Task: estimate the r2SCAN ΔSCF on r2SCAN+rVV10 geometries result for a Cl atom (in Cl4HOSi2; bonded to Si; one of 4 alike) of the adsorbed product of the step O-Si(SiCl3)Cl2* + H2O → O-Si(SiCl3)Cl(OH)* + HCl (earlier: Si2Cl6 binds at O-H and loses Cl as HCl; SiCl3 = trichlorosilyl) on am-SiO₂ with a surface OH concentration of 4.1 per nm² (θ = 0.69 nm⁻²) (remark: not checked against measurements; one small patch, and a learned potential made the glass; the surface is metastable, as it has a lower form; the product may have lower forms).
Answer: Cl 2p3/2 binding energy minus that of Cl bonded to Si in gaseous Si₂Cl₆ -0.70 eV, initial-state contribution to the Cl 2p3/2 core-level shift relative to Cl bonded to Si in gas-phase Si₂Cl₆ -0.16 eV and screening term in ΔE_B(Cl 2p3/2) relative to Si-bound Cl in Si₂Cl₆(g) -0.54 eV